{"formula": "TlAu3O6", "sg": "C2/m, monoclinic", "case": "manganese on the gold site (MnAu) (site 2 of 2), 1-in-9 replacement", "xc": "r²SCAN+rVV10", "substitution energy [eV]": -4.36}
{"formula": "Cu3In2GaSe6", "sg": "C2", "case": "Cd substituting for Cu (site 2 of 4), 1 in 6", "xc": "rMS-RPBEl", "remark": "doubtful: it includes the strain energy of another functional's geometry", "substitution energy [eV]": 0.22}